{"formula": "inward diffusion of P at the Ni/Si-terminated NiSi(111) surface", "case": "axes b < a < c, 1.3 P atoms/nm², from its most stable site on the surface to that up to 2.15 Å deep", "xc": "rev-vdW-DF2", "remark": "not checked against measurements; the saddle leads to a state with a displaced host atom", "ν0(300 °C) [s⁻¹]": 2.8e+12}
{"formula": "O in-diffusion at Si-terminated IrSi(011)", "case": "axes b < a < c, the most weakly bound atom of an adsorbed layer of 5.1 O atoms/nm² (4 per cell), with the others left on the surface, from its most stable site on the surface to that up to 2.15 Å deep", "xc": "rev-vdW-DF2", "remark": "not checked against measurements; the layer reconstructs the surface, and other reconstructions may be lower; metastable, as a structure with a displaced host atom lies lower; a whole plane shifted sideways, so it may depend on the slab's size; rough, as the saddle is mainly a motion of other atoms; the saddle leads to a state with another adatom moved", "ν0(300 °C) [s⁻¹]": 6e+12}
{"formula": "inward diffusion of B at the Ir(111) surface", "case": "1.7 B atoms/nm², from its most stable site on the surface to that up to 2.15 Å deep", "xc": "rev-vdW-DF2", "remark": "not checked against measurements", "ν0(300 °C) [s⁻¹]": 7.9e+12}
{"formula": "N in-diffusion at Al-terminated RuAl(100)", "case": "most weakly bound N adatom at a coverage of 5.6 atoms/nm² (4 per cell), the rest remaining adsorbed, from its most stable surface site to its most stable subsurface site within 2.15 Å of the surface", "xc": "rev-vdW-DF2", "remark": "not checked against measurements; the saddle leads to a state with another adatom moved", "ν0(300 °C) [s⁻¹]": 6.6e+12}